First-principles data

DFT-PBEsol run on Sc2InN3 (scandium indium nitride) (I4/mmm), +0.75% biaxial strain in the (001) plane finished: strain energy = 1.446 meV per atom, half-trace of the in-plane stress tensor (compression negative) = 2.813 GPa
PET-OMat-S (machine-learned potential) run on KNaCu2Se2 (potassium sodium copper selenide) (P-3m1) finished: compression modulus = 38 GPa
DFT-HSE06 run on SrTa2Pt2 (I4/mmm) (remark: doubtful: it includes the strain energy of another functional's geometry) finished: ΔE_f = -0.4 eV/atom
DFT-PBEsol run on intermetallic NiPd5 (P-62m) (remark: doubtful: two programs disagree under PBEsol) finished: DOS within ~0.2 eV of E_F = 1.839 states/eV per atom, largest local magnetic moment (spin contribution) = 0.975 Bohr magnetons
PBEsol+D3(BJ)-ATM run on CsRbTe (P4/nmm), -1.5% biaxial strain in the (001) plane finished: atomic volume = 49 Å^3/atom
r²SCAN+SOC run on Zr3As4 (zirconium arsenide) (I-43d) finished: atomic volume = 19 Å^3/atom
PBEsol+DMFT run on intermetallic VIrRhZn (Imm2) finished: calculated energy band gap = 0.0 eV
DFT-PBEsol run on PbMg5Se6 (lead magnesium selenide) (C2/m) finished: wavenumber of the lowest-lying optical phonon at the Brillouin zone centre (negative if imaginary) = 67.29 1/cm, mean clamped-ion dielectric constant = 8.294, zero-frequency electronic refractive index (directional average) = 2.880
DFT-HSE06 run on Zr2TaNbGe2 (Immm) finished: calculated energy band gap = 0.0 eV
DFT-r2SCAN run on ZnTaN2 (zinc tantalum nitride) (I41/amd) finished: ρ_calc = 11.04 g/cc, average nearest-neighbor distance = 2.143 angstrom, unit cell dimension a = 4.287 angstrom, c-axis lattice parameter = 8.985 angstrom, mean bond length between the Zn site and its 6 nearest neighbours = 2.178 angstrom
DFT-PBEsol run on intermetallic Ca4Ni (Pm-3m) finished: ν_H = 0.252, polycrystalline longitudinal sound velocity = 4.644 km/s, polycrystalline shear wave velocity = 2.675 km/s, θ_D from the mean sound velocity = 275.2 K
rMS-RPBEl run on Ta3Hg (Pm-3n) finished: DOS within ~0.2 eV of E_F = 1.547 states/eV per atom
DFT-PBEsol run on TiVC2 (titanium vanadium carbide) (P63/mmc) (remark: without LO-TO splitting) finished: highest-frequency Γ mode without LO–TO splitting = 677 1/cm
r²SCAN+rVV10 run on intermetallic V2Ru3In (P4/mmm) finished: atomic volume = 14 Å^3/atom
PBEsol+DMFT run on Ba2CuNiO4 (C2/m), -2% biaxial strain in the (001) plane finished: largest long-lived d-shell local moment in the paramagnetic state = 0.805 Bohr magnetons, largest unscreened (instantaneous) d-shell local moment = 0.933 Bohr magnetons
SevenNet-0 (machine-learned potential) run on CaLaNi2As2 (P-3m1) finished: elastic stiffness constant C44 = 24.57 GPa, ν_H = 0.350, polycrystalline longitudinal sound velocity = 4.231 km/s, polycrystalline shear wave velocity = 2.032 km/s, θ_D from the mean sound velocity = 250.0 K
DFT (LDA) run on ZnNb2B6 (zinc niobium boride) (P6/mmm) finished: atomic volume = 9 Å^3/atom
PET-OMat-S (machine-learned potential) run on intermetallic Ca2AuZn2 (Immm) finished: compression modulus = 45 GPa
rVV10 run on BaIr2Sb2 (barium iridium antimonide) (I4/mmm) finished: wavenumber of the lowest-lying optical phonon at the Brillouin zone centre (negative if imaginary) = 67.65 1/cm
DFT-PBEsol run on KBa2SbO5 (Immm) finished: calculated minimum direct energy gap = 2.672 eV
optB88-vdW run on intermetallic NbIrPb (F-43m) finished: hole effective mass (harmonic mean over directions) = 0.358 mₑ, shear modulus (VRH average) = 52.86 GPa, Young's modulus E in the Hill approximation = 142.3 GPa, elastic stiffness constant C11 = 232.3 GPa, elastic stiffness constant C12 = 114.8 GPa
revTPSS run on rock-salt ZrN (Fm-3m), -2.4% uniaxial strain along [001] finished: DOS within ~0.2 eV of E_F = 0.323 states/eV per atom, average v_F = 10.30 10⁵ m/s, strain energy = 13.52 meV per atom, σ (uniaxial, tension positive) = -15.15 GPa
SevenNet-0 (machine-learned potential) run on intermetallic Ta3Pd2 (I4/mmm), +1% biaxial strain in the (001) plane (remark: without LO-TO splitting) finished: highest-frequency Γ mode without LO–TO splitting = 177 1/cm
DFT-r2SCAN run on Rb2V2BrCl5 (Amm2) (remark: not the ground state; doubtful: the run may have ended in a false, metastable or unconverged electronic or spin state) finished: max. Γ phonon freq. (computed cell) = 307.0 1/cm, largest local magnetic moment (spin contribution) = 1.966 Bohr magnetons, mixing enthalpy with respect to P63/mmc RbVBr3 and P63/mmc RbVCl3 = 15.50 meV per atom